Calculated properties

[r2SCAN+rVV10] (2,4-dimethylpentadienyl)(ethylcyclopentadienyl)ruthenium adsorbed on bare Cu2O(111), adsorbed as the whole molecule, 0.81 per square nanometre (remark: the surface is metastable, as it has a lower form): closest bonding distance of adsorbate Ru to surface Cu = 2.71 angstrom, closest bonding distance of adsorbate C to surface Cu = 2.09 angstrom, largest Δr(Ru–C) upon adsorption = 0.140 angstrom, largest Δr(C–H) upon adsorption = 0.011 angstrom
[HSE06 on r2SCAN+rVV10 geometries] Ti-alloyed polar Pca2₁ Hf0.5Zr0.5O2 with Ti on 6.25% of cation sites, Hf15Zr15Ti2O64 SQS supercell, one configuration, matched to the polar phase's (001) plane at +1% biaxial strain, own lowest-energy orientation (remark: not checked against measurements): offset of the highest occupied level from that of the polar Pca2_1 film, aligned at the anions = -0.01 eV, ΔE_CBM vs polar Pca21 film (anion alignment) = 0.01 eV
[r2SCAN] amorphous 2:1:2 indium-gallium-zinc oxide, O atom (bonded to 4 In; 3.59 Å from the defect) at interstitial H (charge -1; as a hydroxyl; nearest metals Zn at 2.3 Å, Zn at 2.4 Å, In at 2.5 Å, In at 2.7 Å and In at 3.3 Å) (remark: such values missed their lab check; a learned potential made the glass; metals trap two of the electrons, and in HSE06 such forms are almost never as stable as charge +1; includes a lasting rearrangement of the glass): ¹⁷O quadrupolar coupling constant C_Q = 2.29 MHz, quadrupole asymmetry parameter η = 0.34
[r2SCAN+rVV10//rev-vdW-DF2] cleavage of hydrogen from surface-bound HCN, with CN and H both staying adsorbed, on Al3Ta(110) terminated by aluminum (remark: the same calculation in rev-vdW-DF2 missed its lab check): intrinsic activation energy of the surface step, from the adsorbed reactant = 1.08 eV, apparent activation barrier, referenced to the gas-phase reactant = -0.30 eV
[HSE06-D3//r2SCAN+rVV10] HNMe2 adsorbed on bare bixbyite Y2O3(111), adsorbed as the whole molecule, 0.52 per square nanometre: electronic adsorption energy ΔE_ads, exothermic negative = -1.30 eV
[HSE06] monoclinic HZO (Pc), point defect v_Hf, polar orthorhombic phase, Hf and Zr in alternate (001) planes, charge -3, spin 1/2, about C1 symmetry, nucleus: O with 1 Hf at 2.11 Å, 1 Zr at 2.14 Å and 1 O at 2.20 Å, with the most spin (remark: this charge is never the stable one): ¹⁷O A-tensor eigenvalue of smallest magnitude = 76.4 MHz, oxygen-17 hyperfine interaction tensor eigenvalue with the middle absolute value = 78.4 MHz, ¹⁷O principal hyperfine coupling constant (largest in magnitude) = -292 MHz, core-polarization contribution to the ¹⁷O isotropic hyperfine coupling constant = 106 MHz
[RPBE ΔSCF on r2SCAN+rVV10 geometries] 0.5 ML O(3-fold hollow)/Mo(110)-(2×1), surface Mo atom (bonded to O and 10 Mo, and to I of the adsorbate; 1.1 Å below the adsorbate-free surface's top heavy atom) beside intact adsorbed SiH2I2, areal coverage of 0.89 per square nanometer (remark: its lab check passed, but had no case like this; at best metastable, as a reacted form is lower): binding energy Eb of the molybdenum 3d5/2 level with respect to the Fermi energy after calibration to one experimental line = 228.03 eV, Mo 3d5/2 relative binding energy (substrate line set to zero) = 0.13 eV
[r2SCAN+rVV10] free-standing (001) slab of monoclinic (P21/c) ZrO2 with 6 cation layers, 2 HCl adsorbed on each surface per 27 Å² cell (remark: not checked against measurements): mean bond length of surface oxygen with 4 cation neighbours = 2.23 angstrom, average Bader charge on surface O atoms bonded to 4 cations = -1.36 e, average metal–OH bond length of surface μ_2-OH = 2.08 angstrom, average Bader charge on surface OH groups coordinated to 2 metal atoms = -0.65 e
[PBE0-D3(BJ)//ωB97X-D3(BJ)] gas-phase dissociative ionization e⁻ + IrCp(CO)(NCMe) → IrCp(NCMe)⁺ + CO + 2 e⁻, NCMe: acetonitrile (remark: not checked against measurements): thermodynamic threshold (T = 0 K) = 8.58 eV
[PW6B95-D3(BJ)//ωB97X-D3(BJ)] the product complex of the gas-phase ligand exchange Pt(acac)2 + SiH2Cl2 → Pt(acac)Cl + SiH2ClOC(CH3)(CHC(CH3)(O)), singlet; acac: acetylacetonate (remark: not checked against measurements): enthalpy change from the free reactants at 298 K = -34.2 kJ/mol
[r2SCAN ΔSCF] a-In2O3, In atom (neighbours O at 2.10, 2.15, 2.20, 2.21, 2.22 and 2.23 Å; nearest metal In at 3.20 Å; 2.76 Å from the defect) at interstitial H (charge +1; as a hydroxyl; nearest metals In at 2.5 Å, In at 2.5 Å, In at 2.6 Å, In at 2.7 Å and In at 2.8 Å) (remark: not checked against measurements; a learned potential made the glass; without the cell's charged background, about 0.2 eV higher per unit of positive charge): In 3d chemical shift in binding energy, referenced to the average of all In sites in the defect-free film = -0.13 eV
[HSE06 (relaxed in HSE06)] O-site N in amorphous In-Zn mixed oxide ([In]:[Zn] = 1:1), O site originally coordinated by three Zn at 1.92, 1.96 and 2.04 Å and one In at 2.21 Å (remark: a learned potential made the glass; not checked against measurements, and a related check on crystals missed; one site in one model): reaction energy ΔE for V_O (charge 0) + ½N2 → filled site (charge -1) with EF at the conduction band minimum (negative if favourable) = 1.16 eV, reaction energy ΔE for V_O (charge +2) + ½N2 → filled site (charge -1) with EF at the conduction band minimum (negative if favourable) = 1.94 eV
[PBE0-D3(BJ) on r2SCAN+rVV10 geometries] Al2SiO5 (amorphous), reaction Si-O + H2O → Si-OH + H-O of one molecule with one Si-O bond, one site chosen for a low-lying TS, bond length 1.61 Å, attacked Si neighbors: 4 O, leaving O neighbors: 1 Si + 1 Al, Si–O–Al angle: 122° (remark: not checked against measurements; a learned potential made the glass; other bonds change too; the search is unsure in glasses with a metal): E(pre-reaction complex) − E(empty glass) − E(free molecule) = -0.68 eV
[PBE0-D3(BJ)//ωB97X-D3(BJ)] gas-phase ion-pair formation e⁻ + InMe → In⁺ + CH3⁻ + e⁻ (remark: not checked against measurements): thermodynamic threshold (T = 0 K) = 8.04 eV
[PBEsol] α-MoSi2 (I4/mmm), vacancy of Si (remark: not checked against measurements): lowest principal elastic dipole moment (positive sign: defect expands the lattice) = -10.7 eV, intermediate eigenvalue of the elastic dipole tensor (positive for lattice expansion) = -10.7 eV, elastic dipole tensor, max. principal value (> 0 for expansion) = 10.8 eV
[r2SCAN] a-InGaZnO4, O atom (bonded to 3 In; 3.30 Å from the defect) at an O vacancy (charge 0; the missing O was bonded to 3 In and 1 Zn; nearest metals Zn at 1.6 Å, In at 1.6 Å, In at 2.3 Å, In at 2.5 Å and Ga at 3.6 Å) (remark: not checked against measurements; a learned potential made the glass; with the core hole its sign may differ): ΔEB(O 1s, initial state) with respect to the pristine-film O average = -0.68 eV, initial-state O 1s core-level shift (CLS) from the same atom's binding energy in the pristine structure = 0.04 eV
[HSE06] monoclinic hafnia, diffusion of interstitial Mg, path: the lowest for long-range travel within one plane, charge +2 (remark: not checked against measurements): migration energy ΔEm = 2.69 eV
[PBE0-D3(BJ)//ωB97X-D3(BJ)] gas-phase dissociation Ta(NtBu)Cl → Ta(NtBu) + Cl (remark: not checked against measurements): BDE at 0 K = 4.61 eV
[RPBE at r2SCAN's lattice] sapphire (aluminum oxide), v_O-H_i pair, charge -1, C1 symmetry, local vibrational mode: the highest of 3, mainly a stretch of Al-H (remark: rough, as the stretch pulls hard on its neighbours): mode frequency (harmonic) = 2138 cm-1
[optB88-vdW//rev-vdW-DF2] RuO(chd) adsorbed on Ru(10-15), chd: 1,3-cyclohexadiene (remark: the same calculation in rev-vdW-DF2 missed its lab check): energy of formation from Ru(s), CH4(g), H2O(g) and H2(g) = 3.67 eV
[r2SCAN] Mo substituting for Si at the coincidence interface of tetragonal MoSi2(110) with Ti-terminated TiN(111), one antisite atom per 0.71 nm², matched at 4:9 surface cells, rotated by 0.1°, TiN strained by 0.9% and 0.6% (remark: not checked against measurements; an idealized interface, with no sites tried inside the TiN; the conductor would break within itself first): fracture-surface segregation energy of an antisite atom in MoSi2, from a bulk substitutional site to the MoSi2 fracture surface, negative if bound = -3.04 eV
[ωB97M-V//ωB97X-D3(BJ)] gaseous GaCl(PH3), name: chloro(phosphine)gallium: Ga 4p weight in the excess-electron MO of the relaxed anion = 89 %, RMS radius of the excess-electron orbital in the relaxed anion = 2.6 angstrom
[r2SCAN+rVV10] O-deficient Al-doped monoclinic ZrO2 (P21/c), 6.25% of cations replaced by Al, 1.56% of O sites vacant to balance the dopant and 3.12% more vacant and uncompensated, zero stress, one Zr30Al2O61 special quasirandom structure (SQS): calculated density = 5.655 g cm⁻³, effective polar-mode frequency = 357 cm-1
[rev-vdW-DF2] hydroxylated α-cristobalite SiO2(101) (single silanols, 4.9 OH/nm²), band of the Si-O stretch of OH bonded to Si (mixed with the bend of OH bonded to Si; motion of the slab's own bonds; 3 modes per cell) at the reacting site before the step O-H* + Mo(NtBu)2(NMe2)2 → O-Mo(NtBu)2(NMe2)* + HNMe2, simulation cell of 1.6 nm² (remark: not checked against measurements): absolute IR intensity A per cell (E-field perpendicular to the surface) = 210 km/mol